First-principles data

Pt<sub>3</sub>VLa<sub>2</sub>Si<sub>4</sub> (P-4m2), Al replacing Si (Al<sub>Si</sub>) (site 2 of 3), 1 in 16 by DFT-PBEsol -> density of states within about 0.4 eV of the Fermi energy 0.587 states/eV per atom, spin polarisation in the vicinity of the Fermi level 15.52 %, net spin magnetisation per cell 4.562 Bohr magnetons, maximum local spin moment 1.136 Bohr magnetons